| Crystal | Space group | Case | Method | Remark | Surface energy per unit area [J/m2] |
|---|---|---|---|---|---|
| KMnFeAs$_2$ | Cmme | (110) slab, 7.3 Å thick film | PBEsol | - | 1.04 |
| Ge3SSeTe | P3m1 | (11-20) facet, d_slab = 4.0 Å | PET-OMAD-S (machine-learned potential) | - | 0.24 |
| Cu3Pt | Pm-3m | (111) surface, 6.5 Å film | RPBE | doubtful: it includes the strain energy of another functional's geometry | 1.16 |
| Ni$_3$Sn | Pmmn | (100) slab, 4.3 Å thick film | r2SCAN | doubtful: it includes the strain energy of another functional's geometry | 1.56 |
| LiNiO$_2$ | C2/m | (100) slab, 7.1 Å thick film | PBEsol | - | 1.22 |
| B2 FeRh | Pm-3m | (110) surface, 10.6 Å film | PET-OMat-S (machine-learned potential) | - | 1.92 |
| VMn | Pm$\bar{3}$m | (110) slab, 15.9 Å thick film | PET-MAD-S 1.6 (machine-learned potential) | - | 3.52 |
| C54 TiGe$_2$ | - | (001) slab, 13.2 Å thick film | MACE-MPA-0 (machine-learned potential) | - | 1.42 |
| Zr$_2$CoP | P2$_1$/m | (010) slab, 5.5 Å thick film | CHGNet 0.3.0 (machine-learned potential) | - | 1.33 |
| PtGe$_2$ | Pnnm | (010) slab, 12.4 Å thick film | PBEsol | - | 1.30 |
| orthorhombic PtGe | - | (001) slab, 9.1 Å thick film | r2SCAN | - | 1.22 |
| MoGeSi | Cmcm | (001) slab, 9.3 Å thick film | PBE | - | 1.84 |
| rock-salt SnSb | - | (001) slab, 15.2 Å thick film | PW91 | doubtful: it includes the strain energy of another functional's geometry | 0.27 |
| CoPd | P6$_3$/mmc | (10$\bar{1}$0) slab, 9.2 Å thick film | MEAM (force field) | - | 1.87 |
| Cs$_2$TiCl$_4$Br$_2$ | Imm2 | (110) slab, 18.0 Å thick film | PBEsol | - | 0.07 |
| PdSeS | Pca2$_1$ | (100) slab, 5.8 Å thick film | WC | doubtful: it includes the strain energy of another functional's geometry | 0.28 |
| ThTi$_2$O$_6$ | C2/m | (010) slab, 7.6 Å thick film | MACE-MPA-0 (machine-learned potential) | - | 0.73 |
| NiSi | Pmmn | (010) slab, 8.2 Å thick film | MACE-MPA-0 (machine-learned potential) | doubtful | 1.67 |
| příbramite (CuSbSe2) | Pnma | (010) surface, 4.0 Å film | PBEsol | doubtful: it includes the strain energy of another functional's geometry | 0.35 |
| In2AlN3 | Cmc21 | (100) surface, 15.4 Å film | PET-MAD-S 1.6 (machine-learned potential) | - | 1.63 |
| AgInTe$_2$ | I$\bar{4}$2d | (110) slab, 4.5 Å thick film | LDA | - | 0.35 |
| wurtzite CdS | - | (10$\bar{1}$0) slab, 10.9 Å thick film | PBE | - | 0.32 |
| TiSiO$_4$ | Cmmm | (100) slab, 12.5 Å thick film | SevenNet-l3i5 (machine-learned potential) | - | 0.61 |
| BeTiB | P$\bar{6}$m2 | (11$\bar{2}$0) slab, 6.6 Å thick film | PET-OMAD-S (machine-learned potential) | - | 3.41 |
| TiMoAlC | P$\bar{3}$m1 | (11$\bar{2}$0) slab, 4.5 Å thick film | PBEsol | - | 2.79 |
| delta′-Ti$_2$N | I4$_1$/amd | (001) slab, 6.6 Å thick film | LDA | - | 2.41 |
| AlGaN2 | P3m1 | (11-20) surface, 6.3 Å film | PET-MAD-S 1.6 (machine-learned potential) | - | 2.16 |
| Ag$_2$CuSn | P2$_1$/m | (010) slab, 4.6 Å thick film | PBE | - | 0.66 |
| argutite (GeO$_2$) | - | (100) slab, 8.8 Å thick film | PBE | doubtful: it includes the strain energy of another functional's geometry | 0.76 |
| Li$_2$RuSb$_2$ | Cmcm | (010) slab, 14.0 Å thick film | PET-OMAD-S (machine-learned potential) | - | 0.19 |
| NbCo$_2$Al | P4/mmm | (110) slab, 5.9 Å thick film | LDA | doubtful: it includes the strain energy of another functional's geometry | 2.82 |
| SnGeSeTe | R3m | (11$\bar{2}$0) slab, 8.4 Å thick film | PBEsol | - | 0.32 |